Zr₂W₃Al (space group R3̄m, No. 166) | DFT-HSE06 | calculated E_gap 0.00 eV
TiSi₂C₃ (space group P6₃mc, No. 186) | PET-MAD-S 1.6+D3(BJ) (machine-learned potential) (remark: without LO-TO splitting) | highest optical phonon frequency at Γ 875 cm-1
ordered Zr₀.₅Ti₂.₅O (space group Imm2, No. 44) | SevenNet-l3i5 (machine-learned potential) (remark: doubtful: the cells may differ in a second way, such as a distortion that only some of them made, so their differences needn't come from the stated change) | isotropic shear modulus μ (Hill approximation) 46.11 GPa | E_VRH 121.6 GPa | highest Γ-point phonon frequency of the simulation cell 388.4 cm-1
HgZnSn2Bi4 (space group I-4) | HSEsol | calculated E_gap 0.00 eV
Cu₇Si (space group Fm3̄m, No. 225), under uniaxial strain of +0.5% in the [110] direction | PBEsol+D3(BJ) | mean density of states in a window of roughly ±0.2 eV centred on E_F 0.274 states/eV per atom
ordered Al₀.₅Sc₀.₅N (space group C2/m, No. 12), -1.5% biaxial strain parallel to (100) | RS-DDH | calculated E_gap 1.74 eV
La₂PdGa (space group P4/mmm, No. 123) | DFT-PBEsol | min. optical phonon freq. at Γ (imag. as negative) 62.46 cm-1
RbTlSn₂Cl₆ (space group R3, No. 146), fixed RbTlPb₂Cl₆ cell | DFT-HSE06 (remark: without LO-TO splitting) | highest optical phonon frequency at Γ 262 cm-1
ordered Mg₀.₂Cd₀.₈S (space group R3m, No. 160), -3.6% biaxial strain parallel to (112̄0) | DFT-PBEsol | strain energy E_s 16.83 meV atom⁻¹ | mean biaxial stress (tension positive) -3.012 GPa
MoWTi₂Si₄ (space group Pmm2, No. 25) | DFT-r2SCAN | mean density of states in a window of roughly ±0.2 eV centred on E_F 0.430 states/eV per atom
Na₄BaAs₂ (space group R3̄m, No. 166) | DFT-PBEsol | ΔE_f -0.58 eV per atom
Sc₂RhNi (space group P4/mmm, No. 123) | DFT (LDA) | mean density of states in a window of roughly ±0.2 eV centred on E_F 0.500 states/eV per atom | ⟨v_F⟩ 4.910 10⁵ m/s
ZnIn₂TiO₆ (space group R3, No. 146), under uniaxial strain of -3% in the [0001] direction | DFT-r2SCAN | static relative permittivity 19.4
FeCd2 (space group Cmcm) | DFT-r2SCAN | mean density of states in a window of roughly ±0.2 eV centred on E_F 0.429 states/eV per atom | spin polarization ratio near the Fermi energy -33.06 % | largest local magnetic moment (spin contribution) 2.974 Bohr magnetons
KAgF₂ (space group P6₃/mmc, No. 194) | r2SCAN+D4 | ΔE_f -2.01 eV per atom
Ga₃P₂As (space group P3m1, No. 156), -1.5% biaxial strain parallel to (0001) | DFT-PBEsol | strain energy E_s 6.128 meV atom⁻¹ | mean biaxial stress (tension positive) -2.929 GPa